Simulation summary

| crystal | symmetry | system | theory | remark | result |
|---|---|---|---|---|---|
| orthorhombic Ge15O32Pb | Cmmm, #65 | (010) surface plane | DFT (r2SCAN) | - | surface energy per unit area 1.22 J m⁻² |
| Ru/CdS (000-1) interface | - | - | DFT (r2SCAN) | - | specific interfacial energy 1.11 J m⁻² |
| orthorhombic CoNi | Pmma, #51 | (101) surface plane | DFT (r2SCAN) | - | surface energy per unit area 2.48 J m⁻² |
| monoclinic GaIn4N5 | P21, #4 | - | DFT (r2SCAN) | - | ρ_calc 6.79 g cm⁻³; energy above the convex hull of competing phases 21 meV atom⁻¹; crystal binding energy relative to isolated atoms 3.83 eV per atom |
| LiCl (100)/Pb2ZrTiO6 (110) [perovskite (100)] interface | - | - | r2SCAN+rVV10 with HSE06 band edges | - | barrier height for holes going from the film to the substrate -1.69 eV |
| I4/mmm OsAl2(001) on I41/amd TbPO4(110) | - | - | r2SCAN+rVV10 | - | interfacial work of separation 1.10 J m⁻²; shortest interatomic distance across the interface 1.98 Å; potential step due to the interface dipole 0.454 eV |
| film of Fe (110) on CaO (100) | - | - | r2SCAN+rVV10 with HSE06 band edges | this method failed a lab check: a barrier's change between two metals on one substrate | n-type barrier height 1.90 eV; p-type barrier height 3.41 eV |
| CdTe (100)/KInTe2 (211) interface | - | - | r2SCAN+rVV10 with HSE06 band edges | - | barrier height for holes going from the film to the substrate 0.847 eV; barrier height for electrons going from the substrate to the film 0.528 eV |
| Fm-3m Cu(111) on C2/m Lu2Si2O7(110) | - | - | r2SCAN+rVV10 | this method failed a lab check: work of separation | interfacial work of separation 0.910 J m⁻² |
| P4/mmm FeNi(100) on Pm-3m SrZrO3(110) | - | - | r2SCAN+rVV10 with HSE06 band edges | this method failed a lab check: a barrier's change between two metals on one substrate | n-type barrier height 1.14 eV; p-type barrier height 3.71 eV |
| NaCl (100)/KI (110) interface, fit 2 | - | - | r2SCAN+rVV10 with HSE06 band edges | - | barrier height for holes going from the film to the substrate -1.45 eV; barrier height for electrons going from the substrate to the film 0.523 eV |
| trigonal SiO2 (10-10) with a Li2O (111) overlayer | - | - | r2SCAN+rVV10 | - | shortest interatomic distance across the interface 1.61 Å |
| SrTiO3 (110) with a CaTiO3 (100) overlayer, fit 3 | - | - | r2SCAN+rVV10 | - | interfacial work of separation 2.75 J m⁻²; shortest interatomic distance across the interface 1.95 Å; potential step due to the interface dipole -0.0195 eV |
| Mo2N (100) with a ThN (100) overlayer | - | - | r2SCAN+rVV10 | - | interfacial work of separation 2.29 J m⁻²; shortest interatomic distance across the interface 2.07 Å; work function difference (film minus the substrate) -1.67 eV |
| monolayer InSe on 1T-TaSe2 | - | - | r2SCAN+rVV10 | - | unrelaxed interfacial cleavage energy 0.247 J m⁻²; out-of-plane spacing between the 2D layer and the electrode 3.39 Å; WF of the contact 4.84 eV; vacuum level shift on adding the 2D layer -0.00484 eV |
| Im-3m Fe(110) on C2/m Sc2Si2O7(010) | - | - | r2SCAN+rVV10 | this method failed a lab check: work of separation | interfacial work of separation 1.40 J m⁻² |
| PbS (111) with a BaF2 (111) overlayer | - | - | r2SCAN+rVV10 | - | interfacial work of separation 0.283 J m⁻²; shortest interatomic distance across the interface 3.10 Å; potential step due to the interface dipole -0.122 eV |
| GaSe homobilayer | - | - | r2SCAN+rVV10 | this method failed a lab check: work of separation | work of adhesion 0.238 J m⁻² |
| Fm-3m ScSb(100) on Fm-3m CaSe(100), fit 2 | - | - | r2SCAN+rVV10 | - | shortest interatomic distance across the interface 2.90 Å; potential step due to the interface dipole 0.670 eV |
| TeO3 | P6322 | - | an estimate of the branch point (r2SCAN+rVV10) | - | branch-point energy relative to the valence band maximum 2.92 eV |
| BaMg2Sb2 (0001) with a MgI2 (0001) overlayer | - | - | r2SCAN+rVV10 | - | interfacial work of separation 0.206 J m⁻²; shortest interatomic distance across the interface 3.39 Å; potential step due to the interface dipole -0.473 eV |
| KH (100) with a hexagonal C (0001) overlayer | - | - | r2SCAN+rVV10 | - | shortest interatomic distance across the interface 3.38 Å; potential step due to the interface dipole 0.456 eV |
| Na/SiGe (001) interface | - | - | r2SCAN with HSE06 band edges | - | n-type barrier height 0.865 eV; p-type barrier height 0.170 eV |
| orthorhombic perovskite BaTiO3 (100) with a RbMnF3 (100) overlayer | - | - | r2SCAN+rVV10 | - | interfacial work of separation 1.64 J m⁻²; shortest interatomic distance across the interface 2.08 Å; potential step due to the interface dipole 2.27 eV |
| Fm-3m SrF2(110) on Fd-3m CoAl2O4(110) | - | - | r2SCAN+rVV10 with HSE06 band edges | - | barrier height for holes going from the film to the substrate -3.34 eV; barrier height for electrons going from the substrate to the film 0.643 eV |
| Sc (0001)/1L HfSe2 junction | - | - | r2SCAN+rVV10 | the sheet didn't stay whole | unrelaxed interfacial cleavage energy 2.10 J m⁻²; out-of-plane spacing between the 2D layer and the electrode 2.17 Å; WF of the contact 3.68 eV; vacuum level shift on adding the 2D layer 1.09 eV |
| ScSi/InGaAs2 (001) interface | - | - | DFT (r2SCAN) | - | specific interfacial energy -0.652 J m⁻² |
| I4/mmm In(101) on Fd-3m ZnAl2O4(100), fit 4 | - | - | r2SCAN+rVV10 | - | shortest interatomic distance across the interface 2.14 Å; potential step due to the interface dipole -1.60 eV |
| LaNbO4 (110) with a BeO (10-10) overlayer | - | - | r2SCAN+rVV10 | - | interfacial work of separation 0.977 J m⁻²; shortest interatomic distance across the interface 1.62 Å; potential step due to the interface dipole 1.78 eV |
| Hf2AlN MAX phase | P63/mmc | - | DFT (r2SCAN) | - | formation energy per atom -1.17 eV per atom |
| rhombohedral LaAlO3 (01-12) with a monoclinic BiVO4 (010) overlayer | - | - | r2SCAN+rVV10 | - | shortest interatomic distance across the interface 2.09 Å |
| V(110) on TiO2(101) (rutile structure) | - | - | r2SCAN+rVV10 with HSE06 band edges | - | n-type barrier height 0.439 eV |